First-principles data

[HSE06 hybrid DFT] Sr3Au2P4 (space group C2/m): calculated band gap with SOC = 0.00 eV
[r2SCAN meta-GGA] CoRh₃Pt₂ (space group C2/m, No. 12): calculated band gap with SOC = 0.00 eV
[r2SCAN+rVV10] Y₄Sb₂TeSe (space group P2/m, No. 10): calculated band gap with SOC = 0.00 eV
[r2SCAN+rVV10] Y₄Bi₂SbAs (space group P2/m, No. 10): calculated band gap with SOC = 0.00 eV
[HSE06 hybrid DFT] ScTaSbO₆ (space group P4₂nm, No. 102): calculated band gap with SOC = 0.00 eV
[r2SCAN meta-GGA] Rh₄IrIn₅ (space group P4/mmm, No. 123): calculated band gap with SOC = 0.00 eV
[r2SCAN meta-GGA] Pa₂BeSi₃ (space group Pmm2, No. 25): calculated band gap with SOC = 0.00 eV
[r2SCAN meta-GGA] GdPtSi (space group I4₁md, No. 109): calculated band gap with SOC = 0.00 eV